Computed values

Formula, Case, Functional, Remark, "Core-level Cu 2p3/2 binding energy (from the Fermi level, calibrated to one measured line) [eV]", Core-level Cu 2p3/2 binding-energy shift (relative to the substrate's own line) [eV], Initial-state part of the Cu 2p3/2 shift (relative to the substrate's own line) [eV], Final-state (screening) part of the Cu 2p3/2 shift (relative to the substrate's own line) [eV]
clean Cu(100), "surface Cu atom (bonded to 8 Cu, and to Si of the adsorbate; level with the adsorbate-free surface's top heavy atom) beside reacted SiHCl3 (split into Cl2HSi (on Cu) and Cl (on Cu)), coverage 0.99 per nm²", r2SCAN ΔSCF on r2SCAN+rVV10 geometries, "its lab check passed, but had no case like this; other products may be lower", 932.89, 0.09, -0.01, 0.10